Computed values

Within ωB97M-V/SMD//B3LYP-D4, the acidic hydrolysis of the Si-Si bond of SiHF2-SiH3 (Si cluster model) by H3O⁺(aq) (associative pathway, 3 additional explicit waters, etchant concentration 1 mol/L) (remark: this method missed its lab check; probably too high, as the hydronium must stay beside the bond) is found to have an electronic energy of the reactant complex relative to the separated reactants of -23.9 kJ/mol, an electronic energy of the first transition state relative to the separated reactants (Si-O forms and H transfer) of 38.7 kJ/mol, an electronic energy of the intermediate relative to the separated reactants (adduct) of 2.6 kJ/mol, an electronic energy of the second transition state relative to the separated reactants (Si-Si breaks and H transfer) of 81.4 kJ/mol and an electronic energy of the product complex relative to the separated reactants of -128.4 kJ/mol.

the aqueous cleavage of the Ga-O bond of Ga(OH)2(H2O)-OGa(OH)2(H2O) (a cluster model of Ga2O3) by HF2⁻ (3 further explicit waters, etchant at 1 mol/L, a path on which the metal first binds the new group) was studied in ωB97M-V/SMD//B3LYP-D4 (remark: this method missed its lab check; includes the metal's uptake of water; the metal may hold too few waters; forms with a further bridge, which can be much lower, were left out), where its electronic energy of the reactant complex relative to the separated reactants equals -93.1 kJ/mol and its electronic energy of the first transition state relative to the separated reactants (Ga-F forms) equals -82.4 kJ/mol.

Within ωB97M-V/SMD//B3LYP-D4, the aqueous cleavage of the Ge-O bond of Ge(OH)3-OSiH3 (a cluster model of SiGe's oxide) by acid hydrolysis with H3O⁺ (2 further explicit waters, etchant at 1 mol/L, associative path) (remark: this method missed its lab check; probably too high, as the hydronium must stay beside the bond) is found to have an electronic energy of the reactant complex relative to the separated reactants of -38.8 kJ/mol, an electronic energy of the first transition state relative to the separated reactants (Ge-O forms and H transfer) of -21.9 kJ/mol, an electronic energy of the first intermediate relative to the separated reactants (adduct) of -29.3 kJ/mol, an electronic energy of the second transition state relative to the separated reactants (H transfer) of -8.1 kJ/mol, an electronic energy of the second intermediate relative to the separated reactants (adduct) of -16.5 kJ/mol and an electronic energy of the third transition state relative to the separated reactants (Ge-O breaks and H transfer) of -8.4 kJ/mol.

Within ωB97M-V/SMD//B3LYP-D4, aqueous acid attack by H3O⁺ on cluster-modeled AlN (AlF2(H2O)-NHAl(OH)2(H2O)) with hydrolytic Al-N bond rupture (microsolvated by 3 additional H2O, c(etchant) = 1 mol/L, bond hydrolysis) (remark: this method missed its lab check; includes the metal's uptake of water; the metal may hold too few waters; forms with a further bridge, which can be much lower, were left out) is found to have an electronic energy of the reactant complex relative to the separated reactants of -130.4 kJ/mol, an electronic energy of the transition state relative to the separated reactants (Al-N breaks) of -54.8 kJ/mol and an electronic energy of the product complex relative to the separated reactants of -180.1 kJ/mol.

the oxidation of the Ge–Ge bond in the Ge model cluster Ge(OH)2F-GeH3 by aqueous H2O2 (multistep oxidation in 1 M etchant with 3 extra explicit solvent waters) was studied in ωB97M-V/SMD//B3LYP-D4 (remark: this method missed its lab check), where its electronic energy of the reactant complex relative to the separated reactants equals -41.0 kJ/mol, its electronic energy of the first transition state relative to the separated reactants (Ge-O forms and H transfer) equals -9.5 kJ/mol, its electronic energy of the intermediate relative to the separated reactants (adduct) equals -13.2 kJ/mol, its electronic energy of the second transition state relative to the separated reactants (Ge-O forms, Ge-Ge breaks, O-O breaks and H transfer) equals 51.2 kJ/mol and its electronic energy of the product complex relative to the separated reactants equals -402.1 kJ/mol.

Within ωB97M-V/SMD//B3LYP-D4, the oxidation of the Si–Si bond in the silicon cluster model SiH(SiH3)F-SiH3 by ClO⁻ in aqueous solution (multistep oxidation in 1 M etchant with 3 extra explicit solvent waters) (remark: this method missed its lab check) is found to have an electronic energy of the reactant complex relative to the separated reactants of -39.4 kJ/mol, an electronic energy of the intermediate relative to the separated reactants (adduct) of -74.2 kJ/mol, an electronic energy of the second transition state relative to the separated reactants (Si-O forms, Si-Si breaks and O-Cl breaks) of -34.8 kJ/mol and an electronic energy of the product complex relative to the separated reactants of -570.2 kJ/mol.

the aqueous cleavage of the Si-O bond of Si-OH at a bridgehead of the cage Si(OSiH2O)3SiH (a cluster model of SiO2) by H3PO4 (associative pathway, 3 additional explicit waters, etchant concentration 1 mol/L) was studied in ωB97M-V/SMD//B3LYP-D4 (remark: this method missed its lab check), where its electronic energy of the reactant complex relative to the separated reactants equals -48.4 kJ/mol, its electronic energy of the first transition state relative to the separated reactants (Si-O forms) equals -19.8 kJ/mol, its electronic energy of the first intermediate relative to the separated reactants (adduct) equals -26.7 kJ/mol, its electronic energy of the second transition state relative to the separated reactants (H transfer) equals -6.6 kJ/mol, its electronic energy of the second intermediate relative to the separated reactants (adduct) equals -20.1 kJ/mol and its electronic energy of the third transition state relative to the separated reactants (Si-O breaks) equals -14.9 kJ/mol.

Within ωB97M-V/SMD//B3LYP-D4, the aqueous reaction Si(NH2)2(OH)-NHSiH3 + OH⁻ (Si–N scission, SiN_x cluster model) (associative pathway, 4 additional explicit waters, etchant concentration 1 mol/L) (remark: this method missed its lab check) is found to have an electronic energy of the reactant complex relative to the separated reactants of -72.1 kJ/mol, an electronic energy of the first transition state relative to the separated reactants (Si-O forms) of -14.2 kJ/mol, an electronic energy of the first intermediate relative to the separated reactants (adduct) of -66.7 kJ/mol, an electronic energy of the second transition state relative to the separated reactants (H transfer) of -44.3 kJ/mol, an electronic energy of the second intermediate relative to the separated reactants (adduct) of -76.9 kJ/mol and an electronic energy of the third transition state relative to the separated reactants (H transfer) of -24.5 kJ/mol.